We ran rev-vdW-DF2 on a neighbouring pair of O_Se substitutions in the same Se sublayer of a free-standing 2H-MoSe$_{2}$ monolayer and found that its preferred charge state when the Fermi level lies at the middle of the band gap is 0.00 e.